At the GGA-PBEsol level, the band of the Si-H stretch of SiH bonded to three Si (2 modes per cell) beside the reacting site before the step Ge2H6(g) → GeH3* + GeH3* (at two bonded surface atoms (bare Si and bare Ge)) on otherwise H-saturated Si(110) surface (simulation cell of 1.3 nm²) (remark: not checked against measurements; rough, from few k-points) shows an infrared band strength per cell, summed over the two in-plane axes of 160 km/mol.